Calculated properties

r²SCAN gives the Al–vacancy complex (Al_{Si}–V_{O}) in α-quartz silicon dioxide (total magnetic moment 1 μB for q = 0 and 0 μB for q = -1) (remark: one charge is never the lowest (negative U)) a mass-weighted displacement ΔQ between the charge states (0/-1) of 2.84 amu^½ Å and a largest displacement of an atom between the charge states (0/-1) of 0.39 Å. PBEsol ΔSCF on r2SCAN+rVV10 geometries gives an N atom (bonded to 2 H and C, and to Zr of the surface; donating an H bond to O) of intact adsorbed (3-aminopropyl)triethoxysilane on (-111)-oriented monoclinic ZrO2 after surface hydroxylation (4.5 × 10¹⁴ OH/cm² in bridging sites) (areal coverage of 0.75 per square nanometer) (remark: its lab check passed, but had no case like this; a bond of the surface opens) a core-level N 1s binding energy (from the vacuum level of the adsorbate-free surface, calibrated to one measured line) of 404.04 eV. HISS predicts that Se substituting for O (Se_{O}) in bixbyite indium sesquioxide [Ia-3, cubic] (total magnetic moment 0 μB for q = +2 and 1 μB for q = +1) (remark: one charge is never the lowest (negative U); from an extrapolated curve; such barriers missed their lab check, and real ones can be far lower) has a classical capture barrier from the configuration-coordinate curves (electron capture at charge +2) of 0.12 eV and a Marcus capture barrier (electron capture at charge +2) of 0.12 eV. one-shot HSE06 on r2SCAN+rVV10 orbitals and geometries gives a freestanding Hf0.5Zr0.5O2 membrane with (010) faces and 6 cation layers, derived from the polar oIII polymorph (Pca2_1) (polarization along the c axis, alternating Hf/Zr layers, coverage of 3 H2O per 27 Å² on each surface) (remark: not checked against measurements) an energy relative to the bulk monoclinic (P21/c) phase and free H2O at 0 K of -24.8 meV per cation. r²SCAN gives the Cl_O defect in a-In-Ga-O (In/Ga = 1/5) (3-fold O site, pre-defect bonds to Ga of 1.84/1.84/1.92 Å) (remark: a learned potential made the glass; not checked against measurements; one site in one model; includes a lasting rearrangement of the glass) a Fermi level, counted upwards from the conduction band minimum, at which the ion takes two electrons and parts into a neutral O vacancy and a distant ion (charge +1) of 0.57 eV. DD-PBE0 on HSE06 geometries gives Be on C's site next to Ge on C's site in C [Fd-3m] (charge -1, spin 1/2, about C3v symmetry, nucleus: Ge with 3 C at 1.80 Å and 1 Be at 1.88 Å, part of the defect and with the most spin) (remark: the isotropic part lacks core polarization) an isotropic ⁷³Ge hyperfine coupling a of -274 MHz and an axial ⁷³Ge hyperfine coupling b (A∥ = a + 2b) of -25.7 MHz. transition-state theory on HSE06-D3(BJ)//r2SCAN+rVV10 with a CCSD(T) cluster correction gives the reaction N-SiBr3* + NH3 → N-SiBr2(NH2)* + HBr (co-reactant's ligand exchange; following N-H* + SiBr4 → N-SiBr3* + HBr; the grafted Si is bonded to one NH of the surface) on β-Si3N4(0001) surface with 6.0 NH2/nm² and 6.0 NH/nm² (1.50 nm² supercell) (remark: r2SCAN+rVV10 missed its lab check on barriers; the products lie above the transition state) a log10 of the rate of crossing the barrier in s⁻¹ (from the gas at 1 Torr, per free site, 100 °C) of -1.7, a log10 of the rate of crossing the barrier in s⁻¹ (from the gas at 1 Torr, per free site, 200 °C) of -0.8, a log10 of the rate of crossing the barrier in s⁻¹ (from the gas at 1 Torr, per free site, 300 °C) of -0.3, a log10 of the rate of crossing the barrier in s⁻¹ (from the gas at 1 Torr, per free site, 400 °C) of 0.2, a log10 of the rate constant of crossing the barrier in s⁻¹ (from the adsorbed state, 100 °C) of 7.2 and a log10 of the rate constant of crossing the barrier in s⁻¹ (from the adsorbed state, 200 °C) of 8.6. rev-vdW-DF2 gives *CCHCHCHCO → *CCHCHCHC + *O over Ir(100) (remark: this method missed its lab check) an activation barrier from the adsorbed reactant of 0.65 eV. r²SCAN predicts that the Al–F complex (Al_{Ge}–F_{i}) in diamond-cubic germanium [Fd-3m, cubic] (C3v-symmetric defect of charge -2, computed at the measured unit-cell dimensions) has a bond length Al-F (at the defect, 64-site cell, one k-point) of 1.788 Å and a net spin moment of 0 μB. RPBE gives Y diffusion along the (10-11)[1-210] symmetric tilt grain boundary in hcp Ru (remark: the same calculation in r2SCAN missed its lab check) a segregation energy from its most stable site in bulk Ru (negative if bound) of -0.73 eV. r2SCAN+rVV10 on rev-vdW-DF2 geometries predicts that an ordered monolayer of the thiol C6H6S (R-SH → RS* + ½ H2, R = phenyl) on bare RuAl(110) surface (remark: this kind of calculation missed its lab check; r2SCAN+rVV10's magnetism here may be an artefact; at one density or more, a ring has leant over, and binds through its carbons) has a packing density with the lowest energy per molecule (out of 3.19 and 3.99) of 3.19 molecules/nm². r2SCAN+rVV10 gives the reaction Si-H + HCl → Si-Cl + H2 of one molecule with one Si-H bond in silicon (amorphous, hydrogenated, 10 at.% H, cell formula H12Si108) (at one 1.49 Å bond picked for a low transition state, with the attacked Si bonded to H at 1.49, Si at 2.34, Si at 2.36 and Si at 2.37 Å, and the leaving H to 1 Si, at the transition state) (remark: a learned potential made the glass; other bonds change too; the highest of 3 saddles; a higher saddle may lie on the way) a Bader charge of the attacked Si of -0.11 e, a Bader charge of the leaving H of -0.02 e, a Bader charge of the molecule's Cl of -0.76 e and a Bader charge of the transferred H of -0.05 e. r2SCAN on r2SCAN+rVV10 geometries gives an O atom (bonded to C and Ti, and to Ni of the surface) of intact adsorbed Ti(OiPr)4 on pristine (010) facet of Pnma NiSi (smallest lattice constant b) (areal coverage of 0.44 per square nanometer) (remark: the thin slab distorts; the surface is metastable, as it has a lower form; partly dissociated, with a bond stretched by over 18%) a Bader charge of O (ground state) of -1.15 e, a Bader charge of O (with the core hole, counting its charge) of -0.74 e and an adsorbate's gain of Bader electrons with the core hole (which overstates the charge transfer) of 0.62. LAK on r2SCAN geometries predicts that an O atom (bonded to 2 Ga and 1 Zn; to 3 Ga and 1 Zn without the defect; 2.82 Å from the defect) at an O vacancy (charge 0; the missing O was bonded to 1 In and 2 Ga; nearest metals Ga at 1.5 Å, Ga at 1.6 Å, In at 2.3 Å, Zn at 2.9 Å and Zn at 2.9 Å) in amorphous oxide with a metal composition of In:Ga:Zn = 1:2:1 (remark: such values missed their lab check; a learned potential made the glass) has a quadrupole coupling C_Q of ¹⁷O of 3.70 MHz. dielectric-dependent r2SCAN hybrid on r2SCAN geometries predicts that Ti_Ga at the Ga core of the 90° Shockley partial dislocation in gallium(III) arsenide [F-43m, cubic] (Burgers vector 1/6⟨112⟩, line along ⟨110⟩, glide plane (111), core structure: glide set, with the double-period reconstruction, one defect per 16.0 Å of line) (remark: the same calculation in r2SCAN missed its lab check in Si) has a binding energy to the dislocation (positive if they attract, charge 0) of 0.49 eV. r2SCAN+rVV10 predicts that ZrN(100) + 7.2 Cl/nm² (adsorbed on the bare surface) (0.84 nm² surface cell) has a work function of 5.81 eV and a change in work function from the unmodified surface of 3.53 eV. RPBE + harmonic transition-state theory on rescaled r2SCAN geometries and vibrations predicts that H interstitial migration in titanium silicocarbide [P63/mmc, hexagonal] (excluding tunneling effects, slowest principal axis of D, parallel to [001]) (remark: not checked against measurements) has a log10 of the diffusivity in m²/s (100 °C) of -23.3, a log10 of the diffusivity in m²/s (400 °C) of -15.4, a log10 of the diffusivity in m²/s (800 °C) of -11.9, an activation energy of diffusion (Arrhenius slope at 400 °C) of 1.29 eV and a log10 of the diffusion prefactor D0 in m²/s (400 °C) of -5.7. transition-state theory on r2SCAN+rVV10 gives one H2 molecule in glassy Zr2Al2O7 (in the limiting constriction of one cell, whose centre lies 1.78 Å from the nearest atom of the undistorted network, shortest contact 1.82 Å for H···O) (remark: not checked against measurements; a learned potential made the glass; for the intact gas, which may also react with the glass; the gas only turns or shifts at the saddle; uncertain by an order of magnitude or more; a real film may be far more permeable) a log10 of the permeability in mol/(m s Pa) (that cell's, dilute gas, 25 °C) of -55.2, a log10 of the permeability in mol/(m s Pa) (that cell's, dilute gas, 200 °C) of -39.9 and a log10 of the permeability in mol/(m s Pa) (that cell's, dilute gas, 400 °C) of -32.2. ωB97M-V//ωB97X-D3(BJ) gives an intermediate of the gas-phase protolysis Ti(N(CH3)2)2Cl2 + N2H4 → Ti(N(CH3)2)2(NH2NH)Cl + HCl (spin multiplicity 1, reacting bonds limited to the existing H-N and the new Ti-N) (remark: not checked against measurements) an enthalpy at 298 K relative to the separated reactants of -3.0 kJ/mol. PBE0-D3(BJ) on r2SCAN+rVV10 geometries predicts that the reaction B-O + HBr → B-Br + H-O of one molecule with one B-O bond in borophosphosilicate glass with a 3:2:14 molar ratio of boron to phosphorus to silicon (model composition Si28B6P4O75) (one typical site, d(B–O) = 1.35 Å, ∠B–O–Si = 142°, attacked B coordination 3 O, leaving O coordination 1 B + 1 Si) (remark: barely checked against measurements; the glass is a bond-switching model; probably about 0.2 eV too low, to judge by coupled cluster on molecules; the highest of 2 saddles) has a transition-state energy (relative to the free gas and the empty glass) of 1.63 eV and an activation barrier (from the molecule's lowest state beside the bond) of 1.69 eV. r2SCAN-D4//ωB97X-D3(BJ) gives the gas-phase dissociative ionization e⁻ + VCl3(OtBu) → VCl2(OtBu)⁺ + Cl + 2 e⁻ (remark: not checked against measurements) a thermochemical threshold energy at 0 K of 11.28 eV. r²SCAN gives an O atom (bonded to 4 Zn; 2.80 Å from the defect) at an O vacancy holding one H (charge -1; as H on metal; the missing O was bonded to 4 Zn; nearest metals Zn at 1.9 Å, Zn at 1.9 Å, Zn at 2.0 Å, Zn at 2.5 Å and In at 3.0 Å) in amorphous oxide of In and Zn in the atomic ratio 1:5 (remark: such values missed their lab check; a learned potential made the glass; it may ionize in a larger cell; metals trap two of the electrons, and in HSE06 such forms are almost never as stable as charge +1) a quadrupole coupling C_Q of ¹⁷O of 4.29 MHz and a field-gradient asymmetry η of 0.33. r2SCAN on r2SCAN+rVV10 geometries gives a surface F atom (bonded to Hf; 0.5 Å below the adsorbate-free surface's top heavy atom) beside intact adsorbed dicobalt hexacarbonyl tert-butylacetylene on fluorinated m-HfO2(-111) slab with 18.3 F atoms per nm² of surface (areal coverage of 0.76 per square nanometer) (remark: the surface is metastable, as it has a lower form; a bond of the surface opens) a Bader charge of F (ground state) of -0.68 e. PBEsol on r2SCAN geometries predicts that W substituting for Al (W_{Al}) in rhodium aluminide [Pm-3m, cubic] (remark: not checked against measurements) has a solution energy (against bulk W and bulk Al) of 3.76 eV. r²SCAN predicts that an excess Au atom in non-crystalline Ru70Ta30 (seeded in the largest open-volume sites and relaxed, site-averaged) (remark: a learned potential made the glass) has a Bader charge of Au (at the easiest hop's saddle) of -0.88 e, a Bader volume of Au (at the easiest hop's saddle) of 19.1 Å³, a magnetic moment of Au (at the easiest hop's saddle) of 0 μB and a distance from Au to its nearest atom (at the easiest hop's saddle) of 2.56 Å. r2SCAN+rVV10 predicts that one Ca atom on free-standing monolayer 1T-HfSe2 with two Se vacancies, one in each face and as close as they can be (where it lands) (remark: the spin state depends on the k-mesh) has a Hirshfeld moment of Ca of 0.03 μB and a net spin moment of 2 μB. ωB97M-V/SMD//B3LYP-D4 predicts that the intermediate in the aqueous oxidation of the Ge-Si bond of GeH(OH)2-SiH3 (a cluster model of SiGe) by ClO⁻ (3 further explicit waters, etchant at 1 mol/L, multistep oxidation; at this point: with the bond whole) has a Ge-Si Wiberg bond order (bond to the leaving group) of 0.70, an intrinsic atomic orbital charge on the central Ge of 0.78 e and an intrinsic atomic orbital charge on the leaving Si of 0.67 e. r2SCAN+rVV10 gives a surface O atom (bonded to 2 La, and to Ti of the adsorbate; 0.1 Å below the adsorbate-free surface's top heavy atom) beside the adsorbed product of the step O-Ti(NMe2)3* + H2O → O-Ti(NMe2)2(OH)* + HNMe2 (earlier: Ti(NMe2)4 binds at O-H and loses NMe2 as HNMe2) on hydroxylated hexagonal La2O3(0001) (10.0 OH/nm²) (areal coverage of 0.83 per square nanometer) (remark: one of several forms of this termination; the surface is metastable, as it has a lower form; the product may have lower forms) a shortest bond length O-La of 2.51 Å, a longest bond length O-La of 2.60 Å and a bond length O-Ti (to the adsorbate) of 1.77 Å. HSE predicts that a Ti vacancy (V_{Ti}) in anatase titania (total spin moment of 1 μB in the -1 charge state and 0 μB in the -2 charge state, with a metastable structure in the -2 charge state) (remark: one charge is never the lowest (negative U); such barriers missed their lab check, and real ones can be far lower) has a classical capture barrier from the configuration-coordinate curves (electron capture at charge -1) of 0.01 eV and a Marcus capture barrier (electron capture at charge -1) of 0.01 eV. r²SCAN predicts that a Ga atom (bonded to 5 O; 3.81 Å from the defect) at an O vacancy holding one H (charge +1; as H on metal; the missing O was bonded to 2 Ga and 1 Zn; nearest metals Ga at 1.6 Å, Zn at 1.9 Å, Ga at 2.1 Å, Zn at 3.4 Å and Zn at 3.7 Å) in amorphous oxide of Ga and Zn in the atomic ratio 2:1 (remark: such values missed their lab check; a learned potential made the glass) has a quadrupole coupling C_Q of ⁷¹Ga of 16.7 MHz and a field-gradient asymmetry η of 0.58. LAK on r2SCAN geometries gives a Ga atom (bonded to 5 O; 3.90 Å from the defect) at interstitial H (charge -1; as H on metal; nearest metals Ga at 1.9 Å, Ga at 2.0 Å, In at 2.0 Å, Zn at 2.6 Å and In at 3.3 Å) in amorphous oxide with a metal composition of In:Ga:Zn = 2:3:1 (remark: such values missed their lab check; a learned potential made the glass; usually not the lowest form at this charge) a quadrupole coupling C_Q of ⁷¹Ga of 20.0 MHz. r²SCAN predicts that an O atom (bonded to 1 Ga and 3 Zn; 3.58 Å from the defect) at an O vacancy holding two H (charge +2; as one H on metal and a hydroxyl; the missing O was bonded to 2 Ga and 1 Zn; nearest metals Ga at 1.7 Å, Zn at 2.0 Å, Ga at 2.9 Å, Zn at 3.0 Å and Ga at 3.3 Å) in amorphous oxide of Ga and Zn in the atomic ratio 1:5 (remark: not checked against measurements; a learned potential made the glass; without the cell's charged background, about 0.2 eV higher per unit of positive charge; with the core hole its sign may differ) has an initial-state O 1s binding-energy shift (relative to its element's mean in the defect-free film) of 0.33 eV and an initial-state O 1s binding-energy shift (relative to the same atom without the defect) of 0.10 eV.